DFT results

[r²SCAN] Ni8Ge2As (space group C2/m): electrons per atom (filled shells, Ni 3d) = 8.9, band centre from the Fermi level (filled shells, Ni 3d) = -1.89 eV, electrons per atom (filled shells, Ge 4s) = 1.5, band centre from the Fermi level (filled shells, Ge 4s) = -10.08 eV, electrons per atom (filled shells, Ge 4p) = 3.2, band centre from the Fermi level (filled shells, Ge 4p) = -4.66 eV
[r²SCAN] Ga2Zn5Ti4 (space group P2/m): volume = 15.4 Å³ per atom
[HSE06] CdP15 (space group P-1): calculated band gap = 0.00 eV
[r²SCAN] Ga3Zn4Th (space group P4/mmm): field gradient Vzz (Th) = 13.8 ×10²¹ V/m², field gradient's asymmetry (Th) = 0.00, quadrupole coupling size (Th) = 1037 MHz, highest NQR line (Th) = 311 MHz, field gradient Vzz (Zn) = -2.58 ×10²¹ V/m², field gradient's asymmetry (Zn) = 0.54